First-principles data

- B1 Ca2 H1 N2 (space group I4/mmm): r2SCAN0 theoretical direct gap Eg^dir 4.86 eV, density 2.68 g/cm³, energy relative to competing phases 292 meV atom⁻¹ [lab value: B1 Ca2 H1 N2 (orthorhombic, Pnma): density 2.365 g/cm³ (calculated from X-ray cell)]
- Ge7 O48 Os1 Ti16 (space group P222): HSE06 net spin moment 0.0 Bohr magnetons per atom
- B2 O6 Si1 Sr1 (space group Ibam): r2SCAN area-weighted mean surface energy from the Wulff construction 0.40 J/m², percentage area of the main crystallographic form in the equilibrium habit 51 %, particle flatness (Wulff model) 1.81, Wulff shape elongation 1.15, sphericity (Wulff construction) 0.79, 5 nm particle formation energy -2.846 eV atom⁻¹
- B1 Cu1 Te2 (space group I-42d): HSE06 theoretical bandgap energy 1.8 eV